First-principles data

Compound & Space group & System & Functional & Remark & Result \\
\hline
ZnCdSn2P2As2 & C2 & +2% [001] uniaxial strain & PET-MAD-S 1.6 (machine-learned potential) & - & ΔE vs. the undeformed cell 1.609 meV atom⁻¹; uniaxial normal stress (compression negative) 1.043 GPa \\
KAgGa2S4 & I-42m & - & DFT (LDA) & - & ΔHf -0.7 eV per atom \\
CaNi3Zn2 & P6/mmm & - & DFT-HSE06 & doubtful: it includes the strain energy of another functional's geometry & ΔHf -0.2 eV per atom \\
Ta4N2PAs & P-6m2 & - & MACE-MPA-0 (machine-learned potential) & - & bulk modulus K 266 GPa \\
ScB2C2 & I4/mcm & - & PET-MAD-S 1.6 (machine-learned potential) & - & lowest zone-centre optic mode frequency (negative when imaginary) 190.2 cm-1 \\
Zn2GeTe4 & I-4 & - & HSEsol & - & V/N 29 Å³ per atom \\
KNaCuAs & Ama2 & - & r2SCAN+D3(BJ) & - & electron effective mass m* 0.37 m_0 \\
Cs4Au2SbP & Amm2 & - & DFT (LDA) & - & V/N 34 Å³ per atom \\